Q: What does ωB97X-D3(BJ) give for the product complex (PC) for the ligand exchange RhF6(g) + BCl3(g) → RhClF5(g) + BCl2F(g) (quartet spin state)?
A: The separation of the boron and fluorine atoms between which the reaction forms a bond is 1.33 Å and the bond order (Mayer) of the B–F bond formed on going from reactants to products is 1.25.